First-principles data

CdHgSe₂ (112̄0) surface (P3m1), 8.8 Å slab by PBE+D3(BJ) => conduction band minimum below the vacuum level 4.58 eV
GaAlP2 (Pmn21), (100) surface, 5.8 Å film by HSE06@PBE => ionization potential (IP) 6.16 eV